* amorphous indium gallium zinc oxide with an atomic ratio of In:Ga:Zn = 3:1:2, O atom (of a hydroxyl; neighbours Ga at 1.89 Å (which has 4 O), In at 2.13 Å (5 O); H at 0.977 Å; 0.98 Å from the defect) at interstitial H (charge -1; as a hydroxyl; nearest metals Ga at 2.4 Å, In at 2.6 Å, In at 2.7 Å, Zn at 3.3 Å and In at 3.6 Å): LAK on r2SCAN geometries (remark: such values missed their lab check; a learned potential made the glass; it may ionize in a larger cell; metals trap two of the electrons, and in HSE06 such forms are almost never as stable as charge +1) ¹⁷O quadrupole coupling C_Q (eQV_zz/h) 7.52 MHz, asymmetry ηQ of the quadrupole coupling tensor 0.78
* gas-phase reaction Hf(CH3O)(MeCp)2(CH3) + Si(OH)(NH2)3 → Hf(OSi(NH2)3)(MeCp)2(CH3) + CH3OH, second reactant: a molecular model of a silanol on nitride; surface modeled: silicon nitride: PBE0-D3(BJ)//ωB97X-D3(BJ) (remark: not checked against measurements) reaction enthalpy ΔHr (298 K) -28.6 kJ/mol
* an isolated pair of neutral Mg and Lu atoms, lowest electronic state found, relative to the separate atoms: scalar-relativistic Hartree-Fock (remark: not checked against measurements) interaction energy ΔE_int at 2 Å 4.214 eV, interaction energy ΔE_int at 2.2 Å 2.375 eV, interaction energy ΔE_int at 2.4 Å 1.309 eV, interaction energy ΔE_int at 2.6 Å 0.761 eV, interaction energy ΔE_int at 2.8 Å 0.272 eV, interaction energy ΔE_int at 3 Å 0.005 eV
* HCOOH on unpassivated MgO(100), coverage 0.71 per nm², reacted: split into CHO2 (on Mg) and H (on O), 1 O-H bond opened: RPBE-D3//r2SCAN+rVV10 (remark: other products may be lower) reactive adsorption energy from the gas (negative if exothermic) -1.39 eV